Simulation summary

LDA gives TiMoN2 (P4/mmm) a mass per unit volume of 7.567 g/cm3, a nearest-neighbor distance averaged over all atoms of 2.111 Å, a unit-cell parameter a of 2.986 Å, a c of 4.229 Å and an average of the 6 shortest interatomic distances from the Mo site of 2.112 Å.
PBE gives Sn2CO6 (C222) a mass per unit volume of 3.789 g/cm3, a nearest-neighbor distance averaged over all atoms of 1.641 Å, a unit-cell parameter a of 5.465 Å, a b lattice parameter of 9.142 Å, a c of 6.059 Å and an average of the 4 shortest interatomic distances from the Sn site of 1.950 Å.
PBE predicts that Al2NAs (P3m1) has a mass per unit volume of 3.634 g/cm3, a nearest-neighbor distance averaged over all atoms of 2.063 Å, a unit-cell parameter a of 3.552 Å, a c of 5.976 Å and an average of the 4 shortest interatomic distances from the As site of 2.380 Å.
PBEsol gives Pb2OF5 (C2/m) a mass per unit volume of 6.811 g/cm3, a nearest-neighbor distance averaged over all atoms of 2.113 Å, a unit-cell parameter a of 9.576 Å, a b lattice parameter of 6.978 Å, a c of 8.583 Å and an angle between the a and c axes of the conventional cell of 116.7 deg.
PBEsol gives rock-salt tantalum carbide (Fm-3m) (ε_biax = +2.25% in the (110) plane) a mass per unit volume of 14.21 g/cm3, a nearest-neighbor distance averaged over all atoms of 2.229 Å, a shortest Ta–neighbor distance in the first coordination shell of 2.229 Å, a maximum distance from Ta to its first-shell neighbors of 2.270 Å and a lattice strain perpendicular to the (110) planes of -1.440 %. In experiments on unstrained TaC (face-centred cubic, Fm-3m), the density is 14.4 g/cm³ (theoretical density).
PBEsol gives FePt (R-3m) a mass per unit volume of 15.42 g/cm3, a nearest-neighbor distance averaged over all atoms of 2.660 Å, a unit-cell parameter a of 2.687 Å, a c of 12.96 Å and a shortest Pt nearest-neighbor distance of 2.660 Å. When FePt (tetraferroplatinum, tetragonal, P4/mmm) is measured, the density is 15.16 g/cm³.
PBE gives V3NbC4 (P4/mmm) a mass per unit volume of 6.290 g/cm3, a nearest-neighbor distance averaged over all atoms of 2.065 Å, a unit-cell parameter a of 3.023 Å, a c of 8.486 Å and an average of the 6 shortest interatomic distances from the V site of 2.125 Å.
PBEsol gives Sn3SSe2 (Immm) a mass per unit volume of 5.974 g/cm3, a nearest-neighbor distance averaged over all atoms of 2.908 Å, a unit-cell parameter a of 4.149 Å, a b lattice parameter of 5.880 Å, a c of 12.45 Å and an average of the 6 shortest interatomic distances from the Sn site of 2.936 Å.